When gaseous La(NH2) (name: amidolanthanum) is calculated with ωB97M-V//ωB97X-D3(BJ), the proportion of La 5d character in the extra electron's orbital in the optimised anion structure is 93 %, the contribution from outside the free atoms' occupied shells to the extra electron's orbital in the optimised anion is 6 % and the RMS radius of the excess-electron orbital in the relaxed anion is 2.0 Å.